DFT results

r2SCAN predicts that Mo substituting for Al in gallium aluminum nitride (GaAl₇N₈) (Cm, monoclinic) (alloy with ordered site occupancy, 4b crystallographic site with 4 adjacent nitrogen atoms, 1.89 Å away on average) has a shortest Mo–N separation, defect charge +3 of 1.86 Å, a distance of the Mo atom from the lattice site, charge +3 of 0.04 Å, a shortest Mo–N separation, defect charge +2 of 1.92 Å, a distance of the Mo atom from the lattice site, charge +2 of 0.07 Å, a shortest Mo–N separation, defect charge +1 of 1.98 Å and a distance of the Mo atom from the lattice site, charge +1 of 0.13 Å. r2SCAN predicts that Mo substituting for Al in scandium aluminum nitride (ScAl₇N₈) (Cm, monoclinic) (ordered compound, not a random alloy, Wyckoff site 2a, 4 × N at d_avg = 1.91 Å) has a shortest Mo–N separation, defect charge 0 of 2.05 Å, a distance of the Mo atom from the lattice site, charge 0 of 0.28 Å, a shortest Mo–N separation, defect charge -1 of 2.13 Å, a distance of the Mo atom from the lattice site, charge -1 of 0.23 Å, a shortest Mo–N separation, defect charge -2 of 2.08 Å and a distance of the Mo atom from the lattice site, charge -2 of 0.32 Å. HSE06 gives Mo in an interstitial position in h-BN (P6₃/mmc, hexagonal) a shortest Mo–N separation, defect charge +2 of 2.25 Å, a shortest Mo–N separation, defect charge +1 of 2.26 Å, a shortest Mo–B separation, defect charge 0 of 2.29 Å and a shortest Mo–B separation, defect charge -2 of 2.21 Å. r2SCAN predicts that Mo in an interstitial position in Si₂ON₂ (Cmc2₁, orthorhombic) has a shortest Mo–N separation, defect charge -3 of 2.25 Å. DD-RSH-CAM gives Mo in an interstitial position in wurtzite InN (remark: the guest may have taken a host atom's site; this charge state isn't settled) a shortest Mo–N separation, defect charge +6 of 1.83 Å. HSE06 gives Mo on Al's site in YAl3N4 (Cm) (an ordered alloy, on the 2a site with 4 N neighbours at a mean 1.95 Å) a shortest Mo–N separation, defect charge +3 of 1.83 Å, a distance of the Mo atom from the lattice site, charge +3 of 0.03 Å, a shortest Mo–N separation, defect charge +2 of 1.85 Å, a distance of the Mo atom from the lattice site, charge +2 of 0.10 Å, a shortest Mo–N separation, defect charge +1 of 1.96 Å and a distance of the Mo atom from the lattice site, charge +1 of 0.20 Å. r2SCAN gives Mo substituting for Al in indium aluminum nitride (InAl₇N₈) (Cm, monoclinic) (alloy with ordered site occupancy, 4b crystallographic site with 4 adjacent nitrogen atoms, 1.90 Å away on average) (remark: this charge state isn't settled) a shortest Mo–N separation, defect charge 0 of 2.05 Å and a distance of the Mo atom from the lattice site, charge 0 of 0.13 Å.